Computed values

Q: What does r²SCAN give for a neutral Ti-on-W antisite defect in WTiC2 (space group Pmm2, #25) (32 atoms per supercell, pure elements as reference)?
A: The ΔEf is -0.55 eV.

Q: What does r²SCAN give for a neutral Zn-site vacancy (next to 4 Sc and 4 Zr) in ScZr2Zn3 (space group P4/mmm, #123) (24 atoms per supercell, pure elements as reference)?
A: The ΔEf is 1.93 eV.

Q: What does HSE give for a neutral Si-site vacancy in SrPd4Si (space group Pmma, #51) (24 atoms per supercell, pure elements as reference) (remark: doubtful: it includes the strain energy of another functional's geometry)?
A: The ΔEf is 2.60 eV.

Task: estimate the GGA-PBEsol result for a neutral Si vacancy (site 3 of 3) in a sheet of SiAs (36-atom cell, As-rich).
Answer: ΔEf 1.88 eV

Q: What does SevenNet-0 (machine-learned potential) give for neutral interstitial B in r-boron nitride (boron-rich, 64 atoms/cell) (remark: doubtful: it includes the strain energy of another functional's geometry)?
A: The ΔEf is 4.54 eV.

Task: estimate the GGA-PBEsol result for a neutral Au-site vacancy in MgAu2O4 (space group C2/c, #15) (28 atoms per supercell, pure elements as reference) (remark: doubtful: it relaxed to a cell whose proportions differ from the given one's by over 8%).
Answer: ΔEf 3.65 eV

Q: What does rev-vdW-DF2 give for a neutral Cu-on-Ga antisite defect (5-fold site) in Y2Pd4CuGa3 (space group P-4m2, #115) (40 atoms per supercell, pure elements as reference) (remark: doubtful: it includes the strain energy of another functional's geometry)?
A: The ΔEf is 1.09 eV.

Q: What does optPBE-vdW give for a neutral Mn-on-Cu antisite in MnCu2Ga (space group P4/mmm) (32-atom cell, from the pure elements) (remark: doubtful: it includes the strain energy of another functional's geometry)?
A: The ΔEf is 0.41 eV.

Task: estimate the AM05 result for a neutral Ga-site vacancy (site 3 of 4) in Ga4Al3AsSb6 (space group P1, #1) (42 atoms per supercell, pure elements as reference) (remark: doubtful: it includes the strain energy of another functional's geometry).
Answer: ΔEf 2.27 eV

Task: estimate the AM05 result for a neutral Te-site vacancy (site 2 of 4) in Pb6CdTe7 (space group I4/mmm, #139) (28 atoms per supercell, pure elements as reference) (remark: doubtful: it includes the strain energy of another functional's geometry).
Answer: ΔEf 1.93 eV

Q: What does HSE give for a neutral Pt-site vacancy (next to 6 Pt and 6 Rh) in Rh3Pt5 (space group I4/mmm, #139) (rhodium-rich, 32 atoms/cell) (remark: doubtful: it includes the strain energy of another functional's geometry)?
A: The ΔEf is 1.19 eV.

Task: estimate the r²SCAN result for a neutral Sn-on-Si antisite defect (next to 2 Ge and 2 Si) in ordered Si0.5Ge0.25Sn0.25 (space group I212121, #24) (32 atoms per supercell, pure elements as reference).
Answer: ΔEf 0.11 eV

Task: estimate the r²SCAN result for a neutral vanadium-site vacancy in HfVCo4 (space group F-43m, #216) (24 atoms per supercell, pure elements as reference) (remark: doubtful).
Answer: ΔEf 1.83 eV

Q: What does BLYP give for a neutral Al-site vacancy (site 3 of 3) in Rh4PtAl5 (space group P4/mmm, #123) (40 atoms per supercell, pure elements as reference) (remark: doubtful: it includes the strain energy of another functional's geometry)?
A: The ΔEf is 1.35 eV.

Task: estimate the r²SCAN result for neutral interstitial Pd in Ca2Pd9Sb4 (space group P-3m1, #164) (45 atoms per supercell, pure elements as reference).
Answer: ΔEf -0.34 eV

Q: What does MS1 give for a neutral Ga-site vacancy (site 4 of 4) in Ga2BP3 (space group P3m1, #156) (48 atoms per supercell, pure elements as reference) (remark: doubtful: it includes the strain energy of another functional's geometry)?
A: The ΔEf is 3.64 eV.

Q: What does mBEEF give for neutral interstitial Ti in Zr2TiGeO8 (space group C222, #21) (48 atoms per supercell, pure elements as reference) (remark: doubtful: it includes the strain energy of another functional's geometry)?
A: The ΔEf is 0.95 eV.

Q: What does HSE give for a neutral Te-on-Se antisite defect (site 3 of 3) in Mg2Zn4Se3Te3 (space group Cm, #8) (36 atoms per supercell, pure elements as reference)?
A: The ΔEf is 0.55 eV.

Q: What does vdW-DF-C09 give for a neutral S-site vacancy (site 2 of 4) in TaMoS4 (space group R3m, #160) (24 atoms per supercell, pure elements as reference) (remark: doubtful: it includes the strain energy of another functional's geometry)?
A: The ΔEf is 3.45 eV.

Q: What does GGA-PBEsol give for neutral N at an interstitial site in ordered W0.625Mo0.375 (space group R32, #155) (tungsten-rich, 32 atoms/cell)?
A: The ΔEf is 0.02 eV.

Task: estimate the DFT-LDA result for a neutral Hg-on-Se antisite defect in ordered Cd0.25Hg0.75Se0.25Te0.75 (space group Amm2, #38) (32 atoms per supercell, pure elements as reference) (remark: doubtful: it includes the strain energy of another functional's geometry).
Answer: ΔEf 2.54 eV

Task: estimate the rSCAN result for a neutral Se-site vacancy in MoSeTe (space group P63mc, #186) (24 atoms per supercell, pure elements as reference) (remark: doubtful: it includes the strain energy of another functional's geometry).
Answer: ΔEf 3.29 eV

Task: estimate the HSE result for a neutral W-on-Ta antisite defect in Ta2WMo2Si3 (space group C2/c, #15) (32 atoms per supercell, pure elements as reference) (remark: doubtful: it includes the strain energy of another functional's geometry).
Answer: ΔEf 0.93 eV

Q: What does MACE-MPA-0 (machine-learned potential) give for a neutral Se-on-Pb antisite (next to 3 S and 3 Te) in Pb8S3SeTe4 (space group R-3m) (32-atom cell, from the pure elements)?
A: The ΔEf is 1.79 eV.